First-principles data

Calculations on the (010) face of demicheleite-(I) (BiSI) (4.2 Å thick film) with MACE-MPA-0+D3(BJ) (machine-learned potential) yield a surface formation energy of 0.31 J/m². With DFT-PBE, we obtain for the Zr$_{6}$CN$_{5}$(100) surface (C2/m, No. 12) (9.8 Å thick film) a surface formation energy of 2.43 J/m². With MACE-MPA-0 (machine-learned potential), we obtain for the CuCrSe$_{2}$(11$\bar{2}$0) surface (R3m, No. 160) (7.3 Å thick film) a surface formation energy of 0.44 J/m². With PET-OMat-S+D3(BJ) (machine-learned potential), we obtain for the CdHgSSe(11$\bar{2}$0) surface (R3m, No. 160) (4.2 Å thick film) a surface formation energy of 0.34 J/m². With WC, we obtain for the hcp Ru(0001) surface (P6$_{3}$/mmc, No. 194) (17.2 Å thick film) (remark: doubtful: it includes the strain energy of another functional's geometry) a surface formation energy of 3.00 J/m². With DFT-PBEsol, we obtain for the orthorhombic PdS$_{2}$(010) surface (5.6 Å thick film) a surface formation energy of 0.41 J/m². Calculations on the Na$_{2}$MnCl$_{4}$(010) surface (Pbam, No. 55) (11.7 Å thick film) with MACE-MPA-0 (machine-learned potential) yield a surface formation energy of 0.23 J/m². Calculations on the Li$_{2}$AuGa(110) surface (F$\bar{4}$3m, No. 216) (4.4 Å thick film) with r²SCAN+D3(BJ) (remark: doubtful: it includes the strain energy of another functional's geometry) yield a surface formation energy of 0.98 J/m².